DFT results

A (201) slab of bismuth palladium telluride BiPdTe (space group P213, cubic) was studied in r²SCAN+rVV10, where its surface energy equals 0.74 J/m².
A (201) slab of zirconium vanadium carbide Zr2V2C3 (space group C2/m, monoclinic) was studied in r²SCAN, where its surface energy equals 2.37 J/m².
Sc2AsS(10-11) (space group P63/mmc, hexagonal) was studied in r²SCAN, where its surface energy equals 1.07 J/m².
The (211) surface of Ho5Tl2Ga (space group I4/mcm) was studied in r²SCAN, where its surface energy equals 1.13 J/m².